Computed values

With LAK ΔSCF on r2SCAN geometries, we obtain for a Hf atom (bonded to 5 O at 2.00 to 2.14 Å and 1 F at 2.06 Å; bonded to the added F; 3.1 Å into the amorphous HfO2 from the electrode's outer plane) at interstitial F (2.5 Å into the amorphous HfO2 from the electrode's outer plane) in a stack of TiN(001)/amorphous HfO2/TiN(001) with an excess of 5.2 O atoms nm⁻² (remark: atoms' shifts narrowly missed their lab check; one small model of the interface; the stack has a lower, rebuilt form; includes a wider rearrangement of the stack; atoms move off their sites; the oxide's binding energies are probably too high) a Hf 4f XPS binding energy difference (solid vs. Fermi level minus gas-phase HfF4 vs. vacuum level) of -8.75 eV.